First-principles data

## cubic PdNi4Ag in F-43m
r²SCAN results
remark: doubtful: a missing or small moment may come from starting with too little spin, or none
D(E) averaged from about 0.2 eV below to about 0.2 eV above EF: 1.238 states/eV per atom

## monoclinic Au3Ni4In2 in C2/m, under biaxial strain of +1% in the (001) plane
GGA-PBEsol results
D(E) averaged from about 0.2 eV below to about 0.2 eV above EF: 0.566 states/eV per atom
strain energy per atom: 2.337 meV per atom
average in-plane normal stress (+ tensile, − compressive): 2.442 GPa